[r2SCAN] titanium (Ti) (P63/mmc), self-supporting film (orientation (0001), thickness 3.94 nm), thickness of 17 atomic planes (remark: magnetic here, unlike the bulk, perhaps spuriously): geometry-optimised interlayer separation (layers 1 and 2 from the top) = 2.202 Å, geometry-optimised interlayer separation (layers 2 and 3 from the top) = 2.410 Å, geometry-optimised interlayer separation (layers 3 and 4 from the top) = 2.290 Å
[r2SCAN] titanium disilicide (TiSi2) (Fddd), self-supporting film (orientation (111), thickness 1.24 nm), a<b<c axis convention, 20 atomic layers, both sides ending in Si with the cut 0.28 Å above the next Si layer, ordered layer of adsorbed H (4.4 atoms/nm²) on the top surface: geometry-optimised interlayer separation (layers 1 and 2 from the top) = 0.369 Å, geometry-optimised interlayer separation (layers 2 and 3 from the top) = 1.078 Å, geometry-optimised interlayer separation (layers 3 and 4 from the top) = 0.071 Å